crystal, symmetry, functional, result
SiGe7, Cm, AM05, mean density of states in a window of roughly ±0.2 eV centred on E_F 0.023 states/eV per atom
Y4AsC2Se, P2/m, HSE, mean density of states in a window of roughly ±0.2 eV centred on E_F 0.313 states/eV per atom; Voigt–Reuss–Hill shear modulus 56.85 GPa; E_Hill 143.8 GPa; ν_VRH 0.265; polycrystalline longitudinal sound velocity 5.674 km/s; polycrystalline transverse sound velocity 3.208 km/s
TaNbPtS6, Cm, DFT-LDA, mean density of states in a window of roughly ±0.2 eV centred on E_F 0.445 states/eV per atom
Ta4Au, Fmmm, TM, mean density of states in a window of roughly ±0.2 eV centred on E_F 0.949 states/eV per atom